Simulation summary

Ga1 Li1 Os1 W1 (space group F-43m) was studied in r2SCAN, where its K_0 equals 218 GPa.